DFT results

* 1T''-vanadium(IV) telluride: r2SCAN+rVV10 average volume per atom 26 Å³ per atom
* Sc3Cu4Si4 (Immm): r2SCAN average volume per atom 15 Å³ per atom